Simulation summary

*RuO₃ → *RuO₂ + *O on Ru(0001) predosed with iodine to 5.9 atoms nm⁻², surface cell area 1.02 nm²
functional: RPBE//rev-vdW-DF2
remark: this method puts whole depositions too far uphill
reaction energy (each species adsorbed separately): -0.94 eV

amorphous SiO2 with 4.1 OH per nm², reaction O-H* + Hf(NEtMe)4 → O-Hf(NEtMe)3* + HNEtMe (Hf(NEtMe)4 = tetrakis(ethylmethylamido)hafnium) at a full inhibitor layer of acetic acid (bound by AcOH + OH* → C2H3O2* + H2O; 3.4 per nm²), less one molecule per cell,, 1.45 nm² cell
functional: r2SCAN+rVV10
remark: not checked against measurements; one patch of a glass that a learned potential made; the separated products may be too high; the slab has a lower form
reaction energy (from the separated reactants to the separated products): -1.48 eV

loss of one H atom from adsorbed CH₃CH to the Cu(111) surface, leaving CH₃C* and H*
functional: r2SCAN+rVV10//rev-vdW-DF2
remark: not checked against measurements
reaction energy (each species adsorbed separately): 0.12 eV

reaction Ni(dmap)2* → Ni(CH3N(CH3)CH2C(CH3)O)(dmap)* + H* on Ni/Si-terminated NiSi(111), dmap: 1-dimethylamino-2-propoxide
functional: r2SCAN+rVV10//rev-vdW-DF2
remark: this method puts whole depositions too far uphill
reaction energy (each species adsorbed separately): -1.72 eV

a-Al₂O₃ with a surface OH coverage of 7.2 per nm², reaction [C2H5O]* + MoF6 → F* + [C2H5O]MoF5 at a full inhibitor layer of ethanol (bound by EtOH + OH* → C2H5O* + H2O; 5.4 per nm²), less one molecule per cell,, 1.11 nm² supercell
functional: rev-vdW-DF2//r2SCAN+rVV10
remark: not checked against measurements; one patch of a glass that a learned potential made; the slab has a lower form
reaction energy (from the separated reactants to the adsorbed products): -1.56 eV
reaction energy (from the separated reactants to the separated products): -0.82 eV

bare W(110) slab, reaction Mo(PhEt)2 → C16H19Mo* + H* (by C-H scission; Mo(PhEt)2 = bis(ethylbenzene)molybdenum) at a full inhibitor layer of acetylacetone (enol) (bound by Hacac → C5H7O2* + ½ H2; 2.7 per nm²), 1.48 nm² supercell
functional: r2SCAN+rVV10
remark: not checked against measurements
reaction energy (from the separated reactants to the adsorbed products): 0.62 eV

SiClCH₃* → SiCH₃* + Cl* on the Si-terminated NiSi₂(111) surface
functional: optB88-vdW//rev-vdW-DF2
remark: not checked against measurements
reaction energy (each species adsorbed separately): -0.23 eV

InF₃(01-12) slab, ligand transfer F* + Hhfac → hfac* + HF, which hands hfac to a top In atom (originally bonded to 6 F), 1.17 nm² surface cell
functional: r2SCAN+rVV10
remark: not checked against measurements; the product has a lower form
reaction energy (from the separated reactants to the separated products): 0.44 eV
desorption energy of the gaseous product: 1.21 eV

surface reaction RhO(Me-amd)(ads) → RhO(ads) + Me-amd(ads) on Rh(111), Me-amd: N,N'-dimethylacetamidinate
functional: rev-vdW-DF2
remark: this method puts whole depositions too far uphill
reaction energy (each species adsorbed separately): 0.50 eV

H-covered Si(001)-2×1, strained by +3.0% in its plane, reaction SiH2(g) + H* → SiH3* (insertion in a surface bond) at a surface Si atom, 2.51 nm² surface cell
functional: rev-vdW-DF2//r2SCAN+rVV10
remark: not checked against measurements; a structure isn't fully relaxed
reaction energy (from the separated reactants to the product): -2.75 eV

H transfer from adsorbed CH₃CCH₃ to the Si/Ti-terminated C54-TiSi₂(131) surface (unit cell with a < b < c) to give CH₃CCH₂* and H*
functional: optB88-vdW//rev-vdW-DF2
remark: not checked against measurements
reaction energy (each species adsorbed separately): 0.06 eV

clean (10-10) face of InN, reaction Si (adatom) + In (top layer) → Si (top layer) + In (adatom) (an adatom's exchange into the top layer), 1.61 nm² surface cell
functional: HSE06-D3(BJ)//r2SCAN+rVV10
remark: not checked against measurements; a carrier lies partly on the slab's underside; its electronic state is in doubt
reaction energy: -2.57 eV